Simulation summary

YBr3 in R-3; r2SCAN+rVV10; exfoliation energy: 10.3 meV/Å²; exfoliation energy: 56 meV/atom; layer ionisation energy: 7.90 eV; layer electron affinity: 3.33 eV; layer thickness between outermost nuclei: 3.19 Å
VS2 in P63/mmc; r2SCAN+rVV10; exfoliation energy: 21.7 meV/Å²; exfoliation energy: 63 meV/atom; layer ionisation energy: 6.30 eV; layer electron affinity: 5.82 eV
CrPS4 in C2/m; r2SCAN+rVV10; exfoliation energy: 19.1 meV/Å²; exfoliation energy: 61 meV/atom; exfoliation energy from a better stacking: 19.4 meV/Å²; layer ionisation energy: 5.88 eV
YAsO3 in R-3; r2SCAN+rVV10; exfoliation energy: 18.3 meV/Å²; exfoliation energy: 57 meV/atom; layer ionisation energy: 6.36 eV; layer electron affinity: 1.22 eV
ordered Ta1.5Nb0.5Se in P4mm; r2SCAN+rVV10; exfoliation energy: 34.7 meV/Å²; exfoliation energy: 66 meV/atom; layer states at Fermi level: 0.68 per eV per atom; layer step in vacuum level: 0.11 eV; layer thickness between outermost nuclei: 7.20 Å
BiHSe2O6 in Cmc21; r2SCAN+rVV10; exfoliation energy: 9.8 meV/Å²; exfoliation energy: 19 meV/atom; exfoliation energy from a better stacking: 11.4 meV/Å²
MoMnSe4 in Cm; r2SCAN+rVV10; exfoliation energy: 22.1 meV/Å²; exfoliation energy: 75 meV/atom; layer ionisation energy: 5.31 eV; layer electron affinity: 5.02 eV
FeScO2Br2 in Pmm2; r2SCAN+U+rVV10; exfoliation energy: 14.9 meV/Å²; exfoliation energy: 34 meV/atom; layer step in vacuum level: 0.34 eV; layer thickness between outermost nuclei: 5.64 Å; layer strain when freed: 0.0 %
CoAlCl6 in C2; r2SCAN+U+rVV10; exfoliation energy: 13.2 meV/Å²; exfoliation energy: 49 meV/atom; layer ionisation energy: 7.98 eV; layer electron affinity: 5.41 eV
RhNi2Se6 in C2/m; r2SCAN+rVV10; exfoliation energy: 36.1 meV/Å²; exfoliation energy: 134 meV/atom; exfoliation energy without relaxing the layer: 43.6 meV/Å²; layer states at Fermi level: 0.32 per eV per atom; layer work function: 5.51 eV
C in R-3m; r2SCAN+rVV10; exfoliation energy: 15.7 meV/Å²; exfoliation energy: 19 meV/atom; layer ionisation energy: 5.35 eV; layer electron affinity: 4.39 eV
Np2CaCl8 in C2/m; r2SCAN+rVV10; exfoliation energy: 12.3 meV/Å²; exfoliation energy: 55 meV/atom; exfoliation energy from a better stacking: 12.5 meV/Å²